Simulation summary

HSEsol predicts that the AlIrRuZr(110) surface (F-43m) (6.6 Å film) (remark: doubtful: it includes the strain energy of another functional's geometry) has a surface energy σ of 2.82 J/m2.
GGA-PBEsol predicts that the MnPrGe(100) surface (P4/nmm) (8.0 Å film) has a surface energy σ of 1.05 J/m2.
LDA gives the Ga2Cu3Au6(100) surface (P-1) (4.6 Å film) (remark: doubtful: it includes the strain energy of another functional's geometry) a surface energy σ of 1.53 J/m2.
GGA-PBEsol predicts that the (001) surface of ScTiSi (P4/nmm) (14.3 Å film) has a surface energy σ of 1.11 J/m2.
GGA-PBEsol gives the CuAuZr(100) surface (I4mm) (6.8 Å film) a surface energy σ of 2.04 J/m2.
vdW-DF2 predicts that the (100) surface of Tc2P3 (C2/m) (5.1 Å film) (remark: doubtful: it includes the strain energy of another functional's geometry) has a surface energy σ of 0.66 J/m2.
BEEF-vdW predicts that the Al2InB2As5(11-20) surface (R3m) (3.8 Å film) (remark: doubtful: it includes the strain energy of another functional's geometry) has a surface energy σ of 0.35 J/m2.
r²SCAN gives the NiPdGeSi(100) surface (Pmn21) (6.7 Å film) a surface energy σ of 1.43 J/m2.
r2SCAN+SOC predicts that the Pt2Nb(100) surface (Immm) (4.2 Å film) has a surface energy σ of 2.44 J/m2.
r²SCAN gives the PtRuTa2(100) surface (I4/mmm) (4.0 Å film) a surface energy σ of 2.80 J/m2.
Stillinger-Weber (force field) gives the (110) surface of Zn2CdS3 (Cmc21) (11.7 Å film) a surface energy σ of 1.06 J/m2.
HSE06 gives the RhBa2(11-20) surface (P-3m1) (8.8 Å film) (remark: doubtful: it includes the strain energy of another functional's geometry) a surface energy σ of 0.35 J/m2.
HSE03 gives the IrRb4O4(010) surface (C2/m) (12.9 Å film) (remark: doubtful: it includes the strain energy of another functional's geometry) a surface energy σ of 0.55 J/m2.
PET-OMat-S (machine-learned potential) predicts that the Co6Ti2B(111) surface (Fm-3m) (12.5 Å film) has a surface energy σ of 2.49 J/m2.
r²SCAN predicts that the CuBO2(110) surface (I-42d) (9.1 Å film) has a surface energy σ of 0.53 J/m2.
HSE12 predicts that the BiIrTe(001) surface (P213) (16.3 Å film) (remark: doubtful: it includes the strain energy of another functional's geometry) has a surface energy σ of 0.97 J/m2.
WC gives the (010) surface of MgZnO2 (Pmc21) (16.8 Å film) (remark: doubtful: it includes the strain energy of another functional's geometry) a surface energy σ of 1.30 J/m2.
r²SCAN gives the (001) surface of BaAuGa2 (Cmcm) (10.8 Å film) a surface energy σ of 0.75 J/m2.
r²SCAN predicts that the In5ZnRh2(001) surface (P42/m) (3.6 Å film) has a surface energy σ of 1.26 J/m2.
PET-OMat-S (machine-learned potential) gives the (11-20) surface of Ti2Ru4PtAl3 (R3m) (8.5 Å film) a surface energy σ of 2.29 J/m2.
LDA predicts that the (110) surface of Sc2InAlN4 (P4/mmm) (11.1 Å film) (remark: doubtful: it includes the strain energy of another functional's geometry) has a surface energy σ of 1.15 J/m2.
HSE06 predicts that the Zn6S5Se(100) surface (C2) (5.7 Å film) has a surface energy σ of 0.50 J/m2.
GGA-PBEsol predicts that the (110) surface of SrCa2Au (P4mm) (10.6 Å film) has a surface energy σ of 0.54 J/m2.
HSE06 predicts that the Ag4Au5Ge(110) surface (P4/mmm) (8.2 Å film) (remark: doubtful: it includes the strain energy of another functional's geometry) has a surface energy σ of 0.86 J/m2.